zinc-blende SiGe in F-43m, point defect Vac_Si, an ordered alloy, charge -2, spin 1, about C3v symmetry, nucleus: Ge with 4 Si at 2.40 to 2.42 Å, 4.12 Å from the atom with the most spin, mean of 6 alike by HSE06 (remark: the ground state is unsure; the isotropic part lacks core polarization) → principal ⁷³Ge hyperfine value (smallest in size) -3.97 MHz, principal ⁷³Ge hyperfine value (middle in size) -4.09 MHz, principal ⁷³Ge hyperfine value (largest in size) -6.83 MHz
alpha-quartz GeO2 in P3121, vacancy of Ge, charge -3, spin 1/2, about C1 symmetry, nucleus: Ge with 4 O at 1.73 to 1.74 Å, 4.46 Å from the atom with the most spin by HSE06 (remark: this charge is never the stable one; the isotropic part lacks core polarization) → principal ⁷³Ge hyperfine value (smallest in size) 0.79 MHz, principal ⁷³Ge hyperfine value (middle in size) 0.83 MHz, principal ⁷³Ge hyperfine value (largest in size) 0.91 MHz